- Pd4Ag2Hg4Cd3S4 in P-4m2: r²SCAN+rVV10 net magnetization 0.0 μ_B/atom
- molybdenum iron aluminum silicide MoFe3Al6Si2 in R-3m: r²SCAN net magnetization 0.0 μ_B/atom
- yttrium nickel sulfide Y2Ni2S5 in Cmc21: r²SCAN net magnetization 0.0 μ_B/atom
- α-copper pyrovanadate: r²SCAN net magnetization 0.0 μ_B/atom
- Sr3LaScN4 in P21/c: r²SCAN+rVV10 net magnetization 0.0 μ_B/atom
- strontium yttrium phosphide Sr3Y2P4 in Cmcm: r²SCAN net magnetization 0.0 μ_B/atom
- Co3CuN in Pm-3m: r²SCAN net magnetization 1.0 μ_B/atom
- calcium manganese hafnium selenide CaMnHf2Se6 in I41/amd: r²SCAN net magnetization 0.0 μ_B/atom
- hafnium zirconium oxide HfZr2O6 in I41/amd: r²SCAN net magnetization 0.0 μ_B/atom
- strontium titanium vanadium nitride Sr3Ti2VN6 in P21/m: PBEsol net magnetization 0.0 μ_B/atom
- Y3CuO5 in C2/m: r²SCAN net magnetization 0.0 μ_B/atom
- Sc-Mg-Ni compound ScMgNi5 in P-3m1: r²SCAN (remark: the magnetic order is undecided) net magnetization 0.2 μ_B/atom
- cubic potassium hexachlororhenate: r²SCAN+rVV10 net magnetization 0.0 μ_B/atom
- Sc7Si3 in P63mc: r²SCAN net magnetization 0.1 μ_B/atom
- yttrium cobalt titanium nitride YCoTi2N4 in P21/m: r²SCAN net magnetization 0.0 μ_B/atom
- Fe14O19(OH)4·H2O in C2: r²SCAN+U+rVV10 net magnetization 0.0 μ_B/atom
- yttrium silicide Y8Si in Pbcm: r²SCAN net magnetization 0.5 μ_B/atom
- cobalt indium phosphide Co3In2P4 in P21/m: r²SCAN+rVV10 (remark: the magnetic order is undecided) net magnetization 0.1 μ_B/atom
- Ni3AgAs3 in R-3m: r²SCAN+rVV10 net magnetization 0.0 μ_B/atom
- cobalt palladium zirconium oxide CoPd2ZrO6 in P-1: r²SCAN+U net magnetization 0.0 μ_B/atom
- lanthanum cobalt arsenide LaCo2As3 in P-1: r²SCAN+rVV10 net magnetization 0.1 μ_B/atom
- calcium zirconium arsenide Ca3Zr4As3 in Cmmm: r²SCAN net magnetization 0.0 μ_B/atom
- AuHfTiO5 in Pmmn: r²SCAN+U net magnetization 0.0 μ_B/atom
- ScAs3Se6 in R-3m: r²SCAN+rVV10 net magnetization 0.0 μ_B/atom
- lithium titanium telluride Li6Ti4Te9 in P-3m1: r²SCAN (remark: the magnetic order is undecided) net magnetization 0.2 μ_B/atom
- GeReO4 in P21/c: HSE06 net magnetization 0.0 μ_B/atom
- copper germanate in Pnma: r²SCAN+U net magnetization 0.0 μ_B/atom
- tungsten iridium silicide WIr3Si4 in R3: r²SCAN net magnetization 0.0 μ_B/atom
- BeGa2SiN4 in Pmn21: r²SCAN net magnetization 0.0 μ_B/atom
- Ta-Mn-Fe compound TaMn2Fe6 in Imm2: r²SCAN net magnetization 1.8 μ_B/atom
- CsNiO2 in I-42d: HSE06 net magnetization 0.0 μ_B/atom
- Sc4BN5 in Cc: r²SCAN net magnetization 0.0 μ_B/atom